Simulation summary

HSE06 run on LiScO2 in R-3m finished: density = 2.807 g/cm³, mean distance to the nearest neighbour = 1.848 Å, lattice constant a = 3.193 Å, lattice constant c = 16.87 Å, mean distance from the Li site to its 2 nearest neighbours = 1.756 Å
r2SCAN run on B4Co2Fe in Immm finished: density = 6.776 g/cm³, mean distance to the nearest neighbour = 1.901 Å, lattice constant a = 2.930 Å, lattice constant b = 2.951 Å, lattice constant c = 12.30 Å, mean distance from the Fe site to its 12 nearest neighbours = 2.285 Å
r2SCAN run on Hf2MoO8Zr in P-42m finished: density = 8.618 g/cm³, mean distance to the nearest neighbour = 2.052 Å, lattice constant a = 5.051 Å, lattice constant c = 5.077 Å, mean distance from the Mo site to its 4 nearest neighbours = 1.973 Å
PBEsol run on InNa2ScSe4 in I-4 finished: density = 3.664 g/cm³, mean distance to the nearest neighbour = 2.641 Å, lattice constant a = 6.810 Å, lattice constant c = 10.19 Å, mean distance from the Sc site to its 4 nearest neighbours = 2.550 Å